DFT results

a-SiO2 with an OH site density of 4.1 sites/nm², MoOCl4 adsorbed on a full inhibitor layer of ethanol (bound by EtOH + OH* → C2H5O* + H2O; 3.4 per nm²), less one molecule per cell,, 1.45 nm² cell / optB88-vdW//r2SCAN+rVV10 (remark: not checked against measurements; one patch of a glass that a learned potential made; the slab has a lower form) / E_ads of the molecule (negative = bound): -1.08 eV